Computed values

When an orthorhombic GePbSSe(110) slab in Pmn21, orthorhombic (7.6 Å thick film) is calculated with DFT (PBEsol), the surface formation energy is 0.4 J m-2.

When a monoclinic Sn3Te2(010) slab in P21/m, monoclinic (4.0 Å thick film) is calculated with DFT (PBEsol) (remark: doubtful: it includes the strain energy of another functional's geometry), the surface formation energy is 0.3 J m-2.

We ran DFT (PBEsol) on a (001) slab of cubic nickel monoxide (NiO) in Fm-3m, cubic (8.2 Å thick film) (remark: doubtful) and found that its surface formation energy is 0.5 J m-2.

We ran optB86b-vdW on the (100) surface of RhNiAs in P4/nmm (12.4 Å film) (remark: doubtful: it includes the strain energy of another functional's geometry) and found that its surface formation energy is 1.8 J m-2.

We ran PET-OMat-S (machine-learned potential) on the (100) surface of β-Sn in I41/amd (8.7 Å film) and found that its surface formation energy is 0.4 J m-2. Experimentally, Sn (I41/amd) has a mean surface energy of 0.685 J/m² (at the melting point).

When a tetragonal AuZr2(001) slab in I4/mmm, tetragonal (22.8 Å thick film) is calculated with DFT (PBE) (remark: doubtful: it includes the strain energy of another functional's geometry), the surface formation energy is 2.1 J m-2.

When a CsCl-type CuY(110) slab (7.3 Å thick film) is calculated with DFT-LDA (remark: doubtful: it includes the strain energy of another functional's geometry), the surface formation energy is 1.3 J m-2.

We ran MACE-MPA-0 (machine-learned potential) on a hexagonal close-packed titanium(0001) slab (16.2 Å thick film) and found that its surface formation energy is 1.9 J m-2. In experiments on Ti (P63/mmc), the mean surface energy is 1.7 J/m².

When a (101) slab of tetragonal copper(II) oxide (CuO) in P42/mmc, tetragonal (10.1 Å thick film) is calculated with MACE-MPA-0 (machine-learned potential), the surface formation energy is 0.5 J m-2.

When a tetragonal AgAlCo(100) slab in I4mm, tetragonal (7.2 Å thick film) is calculated with RPBE (remark: doubtful: it includes the strain energy of another functional's geometry), the surface formation energy is 1.6 J m-2.

We ran DFT-LDA on a trigonal As2Ga2InSb(11-20) slab in P3m1, trigonal (4.2 Å thick film) (remark: doubtful: it includes the strain energy of another functional's geometry) and found that its surface formation energy is 0.5 J m-2.

We ran PET-OMat-S (machine-learned potential) on a monoclinic Al2NiZnZr2(010) slab in C2/m, monoclinic (7.6 Å thick film) and found that its surface formation energy is 1.7 J m-2.